Calculated properties

HSE06 run on hexagonal boron nitride, C replacing N next to C replacing B, at the measured lattice, charge -1, spin 1/2, about C2v symmetry, nucleus: B with 2 N at 1.46 to 1.47 Å and 1 C at 1.48 Å, 2.51 Å from the atom with the most spin, mean of 2 alike finished: quadrupole coupling eQVzz/h of ¹¹B = 3.44 MHz, field-gradient asymmetry η = 0.57, net spin on the atom (in its Voronoi cell) = 0.070 electrons, net s spin on the atom (in its PAW sphere) = 0.003 electrons, net p spin on the atom (in its PAW sphere) = 0.036 electrons